Q: What does optB88-vdW//r2SCAN+rVV10 give for the reaction O-H* + Ru(EtCp)2 → O-Ru(EtCp)* + EtCpH (Ru(EtCp)2 = bis(ethylcyclopentadienyl)ruthenium) at a full inhibitor layer of butanoic acid (bound by nPrCOOH + OH* → C4H7O2* + H2O; 3.4 per nm²), less one molecule per cell, on amorphous SiO2 with 4.1 OH per nm² (1.45 nm² cell) (remark: not checked against measurements; an unconfirmed saddle; one patch of a glass that a learned potential made; the slab has a lower form)?
A: The transition-state energy (relative to the separated reactants) is 0.71 eV and the activation barrier (from the adsorbed state) is 1.76 eV.